Fe<sub>3</sub>Pd<sub>4</sub>Cu (I4/mmm); DFT-r2SCAN; N(E<sub>F</sub>): 0.59 per eV per atom
ReH2Br6 (P21/c); r2SCAN+rVV10; cell volume per atom: 24.4 Å3/atom
LiUI<sub>4</sub>Br<sub>2</sub> (C2/m); r2SCAN+rVV10 shifted to the HSE06 gap; RI (long-wavelength limit): 2.21; ε<sub>inf</sub>: 4.89; optical constant n at 589 nm: 2.70; birefringence in the long-wavelength limit: 0.187; birefringence (λ = 589 nm): 0.469; direct optical absorption onset E<sub>onset</sub> at 1 μm⁻¹: 2.03 eV
SrSn<sub>2</sub>Se<sub>4</sub> (I222); r2SCAN + spin-orbit coupling; magnitude of the valence-band spin splitting: 13 meV; magnitude of the conduction-band spin splitting: 3 meV; conduction-band spin-splitting coefficient α: 0.10 eV Å
BaMg<sub>2</sub>Ga (P4/nmm); DFT-r2SCAN; plasma frequency ω<sub>p</sub>: 3.21 eV; RMS Fermi velocity: 4.60 ×10⁵ m/s; product of resistivity and mean free path: 23.5 ×10⁻¹⁶ Ω m²; minimum plasma frequency: 2.20 eV; max. plasma freq.: 3.61 eV; product of bulk resistivity and mean free path (ρ<sub>0λ</sub>) along the optimal axis: 18.5 ×10⁻¹⁶ Ω m²
Mn<sub>3</sub>Co<sub>8</sub>Si<sub>5</sub> (Pm-3m); DFT-r2SCAN; plasma frequency ω<sub>p</sub>: 3.69 eV; RMS Fermi velocity: 5.36 ×10⁵ m/s; product of resistivity and mean free path: 20.7 ×10⁻¹⁶ Ω m²; degree of spin polarization of the current: 100 %
RbCuO (I4/mmm); DFT-r2SCAN; number of 4p electrons per rubidium atom in filled states: 6.0; occupied Rb 4p band centre relative to the VBM: -11.27 eV; number of 3d electrons per copper atom in filled states: 9.6; occupied Cu 3d band centre relative to the VBM: -1.81 eV; number of 2p electrons per oxygen atom in filled states: 5.3; occupied O 2p band centre relative to the VBM: -3.38 eV
CsPbMnCl6 (P1); r2SCAN+U+rVV10; V<sub>zz</sub>(Mn): -2.27 ×10²¹ V/m²; η of the EFG at Mn: 0.22; Mn NQCC (absolute value): 18.1 MHz; highest ν<sub>NQR</sub>(Mn): 5.38 MHz
Ba<sub>3</sub>Ti<sub>2</sub>O<sub>7</sub> (I4/mmm); DFT-r2SCAN; volumetric mass density: 6.01 g/cm^3
Ga<sub>4</sub>TiO<sub>8</sub> (C2/m); DFT-r2SCAN; number of 4s electrons per gallium atom in filled states: 0.5; occupied Ga 4s band centre relative to the VBM: -5.71 eV; number of 4p electrons per gallium atom in filled states: 0.7; occupied Ga 4p band centre relative to the VBM: -3.51 eV; number of 3d electrons per titanium atom in filled states: 1.9; occupied Ti 3d band centre relative to the VBM: -3.06 eV
LiLuNiSn (F-43m); DFT-r2SCAN; non-SOC r2SCAN band gap: 0.49 eV
Na<sub>2</sub>MnRuO<sub>6</sub> (P2<sub>1</sub>/c); r2SCAN+U; plasma frequency ω<sub>p</sub>: 2.25 eV; RMS Fermi velocity: 2.41 ×10⁵ m/s; product of resistivity and mean free path: 24.6 ×10⁻¹⁶ Ω m²; minimum plasma frequency: 2.20 eV; max. plasma freq.: 2.29 eV; product of bulk resistivity and mean free path (ρ<sub>0λ</sub>) along the optimal axis: 23.7 ×10⁻¹⁶ Ω m²
Na<sub>5</sub>InS<sub>4</sub> (P2<sub>1</sub>/m); DFT-HSE06; calculated band-gap energy: 3.06 eV
SrCeVO<sub>4</sub> (I4mm); r2SCAN+U shifted to the HSE06 gap; real part of the refractive index at 589 nm with the electric field perpendicular to c: 2.18; n<sub>c</sub>(589 nm): 2.14
Ni<sub>3</sub>Sn<sub>2</sub>As<sub>2</sub> (R-3m); DFT-r2SCAN; unscreened Drude plasma energy: 4.03 eV; energy of the lowest-lying plasmon: 16.89 eV; solar absorptance of an opaque sample: 42 %; visible transmittance T<sub>vis</sub> at a film thickness of 10 nm: 17 %; energy width ΔE of the hyperbolic window: 0.00 eV; mean interband ε″ (800–2500 nm): 34
SrIn<sub>2</sub>Sn<sub>6</sub> (Cmmm); DFT-r2SCAN; density of states at the Fermi level with spin-orbit coupling: 0.41 per eV per atom